We ran PBEsol on MgIn2S2Se2 (C2) and found that its D_calc is 4.291 g cm⁻³, its average nearest-neighbor distance ⟨dNN⟩ is 2.501 Å, its a-axis length is 8.009 Å, its lattice constant b is 11.28 Å, its c is 5.663 Å and its β (conventional cell) is 133.9 degrees. Measurements on LaPt (Cmcm) find a band gap of 0 eV (a metal, no gap). When LaPt (Cmcm) is calculated with PW91, the calculated band gap Eg is 0.00 eV. When K2NiF4-type Rb2MgF4 (I4/mmm) is calculated with PBEsol, the V/N is 16.1 Å³/atom. We ran r2SCAN+rVV10 on SnSSe (P3m1) (-0.8% equibiaxial strain in (0001)) and found that its calculated direct band gap is 1.028 eV. We ran PET-OMat-S+D3(BJ) (machine-learned potential) on a two-dimensional crystal of GaTe (gallium telluride) (strained +2.4% along both in-plane axes) and found that its energy difference ΔE with respect to the unstrained lattice is 9.184 meV per atom and its mean in-plane stress (σxx + σyy)/2 (negative in compression) is 1.599 N/m. In experiments on unstrained Mn3O4 (I41/amd), the density is 4.82 g/cm³. In experiments on unstrained Mn3O4 (hausmannite, I41/amd), a = 5.76, c = 9.46 Å. When Mn3O4 (I41/amd) (+1% biaxial strain in the (100) plane) is calculated with PBEsol (remark: not the ground state), the c is 9.453 Å, the D_calc is 4.839 g cm⁻³, the average nearest-neighbor distance ⟨dNN⟩ is 1.944 Å, the minimum first-shell distance around O is 1.929 Å, the maximum first-shell bond length around oxygen is 2.017 Å and the strain perpendicular to the (100) plane is -0.668 %. When RuSi2 (Fm-3m) (on the lattice of NiSi2) is calculated with MACE-MPA-0 (machine-learned potential) (remark: without LO-TO splitting), the maximum zone-center phonon frequency (no LO-TO splitting) is 378 cm⁻¹. We ran rev-vdW-DF2 on ordered In0.25Ga0.75S (P3m1) (+1% equibiaxial strain in (0001)) and found that its me* is 0.16 mₑ.